Nb6PtGa [#139] / r2SCAN / width of the energy range where the principal components of Re ε differ in sign 0.00 eV / absorptive part ε2 of the interband dielectric function averaged from 800 to 2500 nm 59
Mg2PtCu3 [#166] / r2SCAN / mean atomic volume 14.7 Å³ per atom
C7H7BrO [#4] / r2SCAN+rVV10 / ΔHf -0.15 eV/atom
Ti2VTe6 [#12] / r2SCAN+rVV10 / Fermi-level DOS projected onto Ti 3d orbitals (per eV per Ti atom) 0.31 / Fermi-level DOS projected onto V 3d orbitals (per eV per V atom) 0.75 / Fermi-level DOS projected onto Te 5s orbitals (per eV per Te atom) 0.006 / Fermi-level DOS projected onto Te 5p orbitals (per eV per Te atom) 0.21
TmCo5P3 [#62] / r2SCAN / average QTAIM charge of Tm 1.67 e / average QTAIM charge of Co 0.09 e / average QTAIM charge of P -0.71 e
SrAgO2 [#123] / r2SCAN / shear elastic modulus 53.1 GPa / Young's modulus 136 GPa / Poisson's ratio 0.28 / crystal density 6.37 g/cm^3 / bulk modulus 95.9 GPa / universal elastic anisotropy (AU) 2.0
MnFe3 [#194] / r2SCAN / abs. cross section per particle volume (small sphere in water, 400–700 nm) 11 μm²/μm³ / abs. cross section per particle volume (small sphere in water, 700–1350 nm) 3.7 μm²/μm³
GdYAs2 [#166] / r2SCAN+rVV10 / NN Y–As separation 2.91 Å / NN Gd–As separation 2.92 Å
YPtZn2 [#63] / r2SCAN / average QTAIM charge of Y 1.73 e / average QTAIM charge of Pt -1.58 e / average QTAIM charge of Zn -0.07 e
ScFe8Al3 [#156] / r2SCAN / mean atomic volume 13.2 Å³ per atom
TiRhPtCu [#216] / r2SCAN / N(EF) with SOC 0.28 per eV per atom / cohesive energy with SOC 5.41 eV/atom
ordered Au2Ga0.5Al0.5 [#14] / r2SCAN / reflectivity at 450 nm 67 % / reflectivity at 550 nm 67 % / reflectivity at 633 nm 68 % / reflectivity at 650 nm 69 %
KPaSb2 [R-3m] / HSE06 / calculated VBM–CBM gap 1.39 eV
K4Y3ScTe8 [#166] / r2SCAN+rVV10 / ΔHf -1.61 eV/atom
HgGa2O4 [Fd-3m] / r2SCAN shifted to the HSE06 gap / long-wavelength refractive index 2.11 / high-frequency dielectric constant ε∞ 4.46 / 589 nm refractive index 2.30 / direct-transition absorption onset at α = 1 × 10⁴ cm⁻¹ 2.21 eV / calculated E_onset − Eg 0.03 eV / direct-transition absorption onset at α = 10 × 10⁴ cm⁻¹ 3.22 eV
double perovskite Cs2LiLuCl6 / r2SCAN+rVV10 / ∂Eg/∂p -38.5 meV/GPa / calculated volume deformation potential of the band gap aV 1.04 eV / calculated hydrostatic deformation potential of the lowest direct gap (dE/d ln V) 1.04 eV / bulk modulus 27.0 GPa